First-principles data

crystal	symmetry	functional	result
BaGa5	P6/mmm	r2SCAN	shear modulus 10.9 GPa; Young's modulus 30.4 GPa; Poisson ratio 0.39; density 5.97 g/cm³; hydrostatic bulk modulus 45.2 GPa; universal anisotropy index 4.4
Zr-Mo compound Zr$_{3}$Mo	P4/mmm, no. 123	r2SCAN	reflectance (450 nm) 49 %; reflectance (550 nm) 52 %; reflectance (633 nm) 57 %; reflectance (650 nm) 57 %